Within AM05, Bi$_{\mathrm{Ge}}$ (site 3 of 5) in Ge$_{5}$Si$_{9}$ in R3m, No. 160 (20% Bi doping) (remark: doubtful) is found to have a total magnetic moment per cell of 0.266 Bohr magnetons and a maximum local spin moment of 0.104 Bohr magnetons.

Ga$_{\mathrm{Si}}$ (site 2 of 2) in Mg$_{4}$SnSi$_{3}$N$_{8}$ in C2, No. 5 (sublattice concentration 1/6) was studied in DFT-PBE, where its total magnetic moment per cell equals 0.988 Bohr magnetons and its maximum local spin moment equals 0.101 Bohr magnetons.

Te substituting for I (11-fold site) in BaI2 in P-62m (16.7% Te) was studied in PBE+D3(BJ), where its total magnetic moment per cell equals 1 Bohr magnetons and its maximum local spin moment equals 0.218 Bohr magnetons.

V$_{\mathrm{Ga}}^{0}$ (site 1 of 5) in Ga$_{5}$AlSb$_{6}$ in P3m1, No. 156 (periodic cell with 36 atoms) was studied in DFT-PBEsol (remark: doubtful), where its total magnetic moment per cell equals 1 Bohr magnetons.